First-principles data

Q: What does scalar-relativistic Hartree-Fock give for an isolated Co⁰–Os⁰ atom pair (lowest state found, referenced to the free atoms) (remark: not checked against measurements)?
A: The interaction energy (0.35 Å apart) is 7353.5 eV, the interaction energy (0.4 Å apart) is 4959.6 eV, the interaction energy (0.45 Å apart) is 3462.4 eV, the interaction energy (0.5 Å apart) is 2484.4 eV, the interaction energy (0.6 Å apart) is 1334.4 eV and the interaction energy (0.7 Å apart) is 722.7 eV.

Task: estimate the scalar-relativistic ωB97M-V result for an isolated Kr⁰–Xe⁰ atom pair (lowest state found, referenced to the free atoms) (remark: the same calculation in r2SCAN missed its lab check on noble gases' repulsion below 80 eV).
Answer: interaction energy (0.3 Å apart) 11288.1 eV, interaction energy (0.35 Å apart) 7720.5 eV, interaction energy (0.4 Å apart) 5327.9 eV, interaction energy (0.45 Å apart) 3785.6 eV, interaction energy (0.5 Å apart) 2789.2 eV and interaction energy (0.6 Å apart) 1627.6 eV

Q: What does scalar-relativistic Hartree-Fock give for an isolated pair of neutral Y and Bi atoms (lowest electronic state found, relative to the separate atoms) (remark: not checked against measurements; lacks spin-orbit coupling, which matters here)?
A: The interaction energy (1.8 Å apart) is 16.88 eV, the interaction energy (2 Å apart) is 7.971 eV, the interaction energy (2.2 Å apart) is 3.312 eV, the interaction energy (2.4 Å apart) is 1.132 eV and the interaction energy (2.6 Å apart) is 0.327 eV.

Task: estimate the scalar-relativistic ωB97M-V result for an isolated Cs⁰–Os⁰ atom pair (lowest state found, referenced to the free atoms) (remark: not checked against measurements; lacks spin-orbit coupling, which matters here).
Answer: interaction energy (1.2 Å apart) 136.8 eV, interaction energy (1.3 Å apart) 88.70 eV, interaction energy (1.4 Å apart) 57.35 eV, interaction energy (1.5 Å apart) 37.07 eV, interaction energy (1.6 Å apart) 23.44 eV and interaction energy (1.8 Å apart) 8.722 eV

Task: estimate the scalar-relativistic PBE0 result for the Co–Co pair (neutral atoms, isolated) (lowest state found, referenced to the free atoms) (remark: not checked against measurements).
Answer: interaction energy (2 Å apart) -0.746 eV

Task: estimate the scalar-relativistic ωB97M-V result for an isolated pair of neutral Al and Rb atoms (lowest electronic state found, relative to the separate atoms) (remark: not checked against measurements).
Answer: interaction energy (1.1 Å apart) 73.96 eV, interaction energy (1.2 Å apart) 51.84 eV, interaction energy (1.3 Å apart) 36.24 eV, interaction energy (1.4 Å apart) 25.41 eV, interaction energy (1.5 Å apart) 17.97 eV and interaction energy (1.6 Å apart) 12.85 eV

Q: What does scalar-relativistic r2SCAN give for an isolated Cl⁰–W⁰ atom pair (lowest state found, referenced to the free atoms) (remark: not checked against measurements; lacks spin-orbit coupling, which matters here)?
A: The interaction energy (1 Å apart) is 131.5 eV, the interaction energy (1.1 Å apart) is 84.25 eV, the interaction energy (1.2 Å apart) is 53.41 eV, the interaction energy (1.3 Å apart) is 33.46 eV, the interaction energy (1.4 Å apart) is 20.47 eV and the interaction energy (1.5 Å apart) is 11.66 eV.

Task: estimate the scalar-relativistic r2SCAN result for an isolated Br⁰–Tl⁰ atom pair (lowest state found, referenced to the free atoms) (remark: not checked against measurements; lacks spin-orbit coupling, which matters here).
Answer: interaction energy (1.1 Å apart) 155.7 eV, interaction energy (1.2 Å apart) 100.6 eV, interaction energy (1.3 Å apart) 65.57 eV, interaction energy (1.4 Å apart) 42.74 eV, interaction energy (1.5 Å apart) 27.52 eV and interaction energy (1.6 Å apart) 17.21 eV

Task: estimate the scalar-relativistic CCSD(T) result for an isolated Co⁰–W⁰ atom pair (lowest state found, referenced to the free atoms) (remark: not checked against measurements).
Answer: interaction energy (0.3 Å apart) 10879.7 eV, interaction energy (0.35 Å apart) 7187.6 eV, interaction energy (0.8 Å apart) 386.3 eV and interaction energy (0.9 Å apart) 220.2 eV

Task: estimate the scalar-relativistic ωB97M-V result for an isolated Na⁰–Ag⁰ atom pair (lowest state found, referenced to the free atoms) (remark: not checked against measurements).
Answer: interaction energy (1.1 Å apart) 58.29 eV, interaction energy (1.2 Å apart) 37.06 eV, interaction energy (1.3 Å apart) 23.51 eV, interaction energy (1.4 Å apart) 14.91 eV, interaction energy (1.5 Å apart) 9.400 eV and interaction energy (1.6 Å apart) 5.810 eV

Task: estimate the scalar-relativistic Hartree-Fock result for an isolated Cu⁰–Zr⁰ atom pair (lowest state found, referenced to the free atoms) (remark: not checked against measurements).
Answer: interaction energy (0.25 Å apart) 11721.8 eV, interaction energy (0.3 Å apart) 7534.0 eV, interaction energy (0.35 Å apart) 5045.2 eV, interaction energy (0.4 Å apart) 3521.8 eV, interaction energy (0.45 Å apart) 2506.1 eV and interaction energy (0.5 Å apart) 1830.4 eV

Q: What does scalar-relativistic CCSD(T) give for an isolated Zr⁰–In⁰ atom pair (lowest state found, referenced to the free atoms) (remark: not checked against measurements)?
A: The interaction energy (0.3 Å apart) is 11479.7 eV, the interaction energy (0.35 Å apart) is 7897.3 eV, the interaction energy (1.1 Å apart) is 148.9 eV, the interaction energy (1.2 Å apart) is 100.3 eV, the interaction energy (1.3 Å apart) is 68.45 eV and the interaction energy (1.4 Å apart) is 47.00 eV.

Q: What does scalar-relativistic CCSD(T) give for an isolated Rh⁰–Hf⁰ atom pair (lowest state found, referenced to the free atoms) (remark: not checked against measurements; lacks spin-orbit coupling, which matters here)?
A: The interaction energy (2 Å apart) is -5.193 eV.

Q: What does scalar-relativistic r2SCAN give for an isolated K⁰–Ge⁰ atom pair (lowest state found, referenced to the free atoms) (remark: not checked against measurements)?
A: The interaction energy (1.1 Å apart) is 69.99 eV, the interaction energy (1.2 Å apart) is 46.82 eV, the interaction energy (1.3 Å apart) is 31.45 eV, the interaction energy (1.4 Å apart) is 21.30 eV, the interaction energy (1.5 Å apart) is 14.57 eV and the interaction energy (1.6 Å apart) is 10.05 eV.

Task: estimate the scalar-relativistic ωB97M-V result for an isolated He⁰–Au⁰ atom pair (lowest state found, referenced to the free atoms) (remark: not checked against measurements).
Answer: interaction energy (2.4 Å apart) 0.149 eV, interaction energy (2.6 Å apart) 0.078 eV and interaction energy (2.8 Å apart) 0.038 eV

Task: estimate the scalar-relativistic CCSD(T) result for an isolated O⁰–Tl⁰ atom pair (lowest state found, referenced to the free atoms) (remark: not checked against measurements).
Answer: interaction energy (0.2 Å apart) 10152.1 eV, interaction energy (0.25 Å apart) 6310.7 eV, interaction energy (0.3 Å apart) 4080.7 eV, interaction energy (0.35 Å apart) 2746.8 eV, interaction energy (0.4 Å apart) 1923.6 eV and interaction energy (0.45 Å apart) 1386.3 eV

Task: estimate the scalar-relativistic PBE0 result for an isolated Cu⁰–Ta⁰ atom pair (lowest state found, referenced to the free atoms) (remark: not checked against measurements).
Answer: interaction energy (0.35 Å apart) 7512.6 eV, interaction energy (0.4 Å apart) 5051.1 eV, interaction energy (0.45 Å apart) 3518.9 eV, interaction energy (0.5 Å apart) 2519.6 eV, interaction energy (0.6 Å apart) 1346.3 eV and interaction energy (0.7 Å apart) 727.7 eV

Task: estimate the scalar-relativistic PBE0 result for an isolated Sc⁰–Sn⁰ atom pair (lowest state found, referenced to the free atoms) (remark: not checked against measurements).
Answer: interaction energy (1.2 Å apart) 73.78 eV, interaction energy (1.3 Å apart) 49.80 eV, interaction energy (1.4 Å apart) 33.60 eV, interaction energy (1.5 Å apart) 22.30 eV, interaction energy (1.6 Å apart) 14.66 eV and interaction energy (1.8 Å apart) 5.941 eV

Task: estimate the scalar-relativistic Hartree-Fock result for an isolated Ne⁰–P⁰ atom pair (lowest state found, referenced to the free atoms) (remark: not checked against measurements).
Answer: interaction energy (0.8 Å apart) 87.87 eV, interaction energy (0.9 Å apart) 52.69 eV, interaction energy (1 Å apart) 32.79 eV, interaction energy (1.1 Å apart) 21.27 eV, interaction energy (1.2 Å apart) 14.43 eV and interaction energy (1.3 Å apart) 10.27 eV

Task: estimate the scalar-relativistic r2SCAN result for an isolated Br⁰–Tc⁰ atom pair (lowest state found, referenced to the free atoms) (remark: not checked against measurements; r2SCAN's free Tc atom has a configuration that isn't the lowest in CCSD(T)).
Answer: interaction energy (1.6 Å apart) 10.30 eV, interaction energy (1.8 Å apart) 1.716 eV, interaction energy (2 Å apart) -1.847 eV and interaction energy (2.2 Å apart) -3.097 eV

Task: estimate the scalar-relativistic PBE0 result for an isolated O⁰–Ru⁰ atom pair (lowest state found, referenced to the free atoms) (remark: not checked against measurements).
Answer: interaction energy (1 Å apart) 32.56 eV, interaction energy (1.1 Å apart) 16.24 eV, interaction energy (1.2 Å apart) 6.741 eV, interaction energy (1.3 Å apart) 1.367 eV, interaction energy (1.4 Å apart) -1.868 eV and interaction energy (1.5 Å apart) -3.588 eV

Task: estimate the scalar-relativistic CCSD(T) result for an isolated pair of neutral Xe and Ba atoms (lowest electronic state found, relative to the separate atoms) (remark: not checked against measurements).
Answer: interaction energy (2.6 Å apart) 2.650 eV, interaction energy (2.8 Å apart) 1.463 eV, interaction energy (3 Å apart) 0.827 eV, interaction energy (3.25 Å apart) 0.435 eV, interaction energy (3.5 Å apart) 0.251 eV and interaction energy (3.75 Å apart) 0.155 eV

Task: estimate the scalar-relativistic PBE0 result for an isolated Sb⁰–I⁰ atom pair (lowest state found, referenced to the free atoms) (remark: not checked against measurements).
Answer: interaction energy (1.4 Å apart) 63.57 eV, interaction energy (1.5 Å apart) 43.51 eV, interaction energy (1.6 Å apart) 29.44 eV, interaction energy (1.8 Å apart) 12.39 eV, interaction energy (2 Å apart) 3.915 eV and interaction energy (2.2 Å apart) -0.108 eV

Q: What does scalar-relativistic Hartree-Fock give for an isolated F⁰–Tl⁰ atom pair (lowest state found, referenced to the free atoms) (remark: not checked against measurements)?
A: The interaction energy (0.25 Å apart) is 7065.4 eV, the interaction energy (0.3 Å apart) is 4547.0 eV, the interaction energy (0.35 Å apart) is 3064.9 eV, the interaction energy (0.4 Å apart) is 2149.7 eV, the interaction energy (0.45 Å apart) is 1548.6 eV and the interaction energy (0.5 Å apart) is 1133.9 eV.

Q: What does scalar-relativistic MP2 give for an isolated Fe⁰–Nb⁰ atom pair (lowest state found, referenced to the free atoms) (remark: not checked against measurements; less sure, as one determinant describes the pair poorly)?
A: The interaction energy (1.1 Å apart) is 48.91 eV.

Task: estimate the scalar-relativistic ωB97M-V result for an isolated pair of neutral Ne and Zn atoms (lowest electronic state found, relative to the separate atoms) (remark: not checked against measurements).
Answer: interaction energy (2.8 Å apart) 0.073 eV and interaction energy (3 Å apart) 0.032 eV

Task: estimate the scalar-relativistic MP2 result for an isolated pair of neutral Ca atoms (lowest electronic state found, relative to the separate atoms) (remark: not checked against measurements).
Answer: interaction energy (0.2 Å apart) 7784.2 eV, interaction energy (0.3 Å apart) 3305.4 eV, interaction energy (0.35 Å apart) 2266.8 eV, interaction energy (0.4 Å apart) 1612.7 eV, interaction energy (0.45 Å apart) 1178.8 eV and interaction energy (0.5 Å apart) 885.1 eV

Task: estimate the scalar-relativistic CCSD(T) result for an isolated pair of neutral Ar and Zn atoms (lowest electronic state found, relative to the separate atoms) (remark: not checked against measurements).
Answer: interaction energy (0.5 Å apart) 1047.8 eV, interaction energy (0.6 Å apart) 566.5 eV, interaction energy (0.7 Å apart) 317.9 eV, interaction energy (0.8 Å apart) 191.5 eV, interaction energy (0.9 Å apart) 122.5 eV and interaction energy (1 Å apart) 81.24 eV

Task: estimate the scalar-relativistic LDA result for an isolated pair of neutral Ti and Pt atoms (lowest electronic state found, relative to the separate atoms) (remark: not checked against measurements).
Answer: interaction energy (0.3 Å apart) 9596.2 eV, interaction energy (0.35 Å apart) 6414.0 eV, interaction energy (0.4 Å apart) 4386.7 eV, interaction energy (0.45 Å apart) 3078.1 eV, interaction energy (0.5 Å apart) 2220.1 eV and interaction energy (0.6 Å apart) 1225.4 eV

Task: estimate the scalar-relativistic ωB97M-V result for an isolated Se⁰–Nb⁰ atom pair (lowest state found, referenced to the free atoms) (remark: not checked against measurements).
Answer: interaction energy (0.3 Å apart) 8803.2 eV, interaction energy (0.35 Å apart) 5905.1 eV, interaction energy (0.4 Å apart) 4094.9 eV, interaction energy (0.45 Å apart) 2962.3 eV, interaction energy (0.5 Å apart) 2175.0 eV and interaction energy (0.6 Å apart) 1151.2 eV

Task: estimate the scalar-relativistic Hartree-Fock result for an isolated Ne⁰–Rb⁰ atom pair (lowest state found, referenced to the free atoms) (remark: not checked against measurements).
Answer: interaction energy (3 Å apart) 0.121 eV

Q: What does scalar-relativistic ωB97M-V give for an isolated Ne⁰–Os⁰ atom pair (lowest state found, referenced to the free atoms) (remark: not checked against measurements; lacks spin-orbit coupling, which matters here)?
A: The interaction energy (2.6 Å apart) is 0.244 eV, the interaction energy (2.8 Å apart) is 0.124 eV and the interaction energy (3 Å apart) is 0.057 eV.